Calculations on gaseous Sc(OH)(OiPr)2 (name: hydroxodiisopropoxoscandium) with ωB97M-V//ωB97X-D3(BJ) yield a Sc(4s) character of the attached electron's orbital at the anion's equilibrium geometry of 40 %, a Sc(3d) character of the attached electron's orbital at the anion's equilibrium geometry of 28 %, a share of the attached electron's orbital in the relaxed anion not accounted for by the isolated atoms' occupied shells of 28 % and a r_rms (added-electron orbital, anion at its optimized geometry) of 2.5 angstrom.